DFT results

In7Pb2 (P-31m) by HSE06 -> density of states within about 0.4 eV of the Fermi level 0.418 states/eV per atom, highest zone-centre vibration of the computed cell 105.0 cm⁻¹
triclinic Zn₃AgCu₂Pd₆ (P1̄, #2) by HSE06 -> density of states within about 0.4 eV of the Fermi level 0.303 states/eV per atom, energy of mixing from Pd2CuZn and Pd2AgZn in the C2/m structure 4.822 meV/atom
monoclinic Ga₂SbS (C2/m, #12) by vdW-DF-cx -> density of states within about 0.4 eV of the Fermi level 0.394 states/eV per atom
triclinic MoTa₄ (P1̄, #2) by v2-sregTM -> density of states within about 0.4 eV of the Fermi level 0.993 states/eV per atom